Simulation summary

1. amorphous-phase In2O3, In atom (with a share of the trapped electrons; neighbours O at 2.07, 2.11 and 2.16 Å; nearest metal In at 2.80 Å; 1.76 Å from the defect) at an O vacancy (charge 0; the missing O was bonded to 4 In; nearest metals In at 1.8 Å, In at 2.0 Å, In at 2.6 Å, In at 3.0 Å and In at 3.7 Å): r2SCAN ΔSCF (remark: not checked against measurements; a learned potential made the glass; it may ionize in a larger cell) core-level In 3d binding-energy shift (relative to its element's mean in the defect-free film) -0.28 eV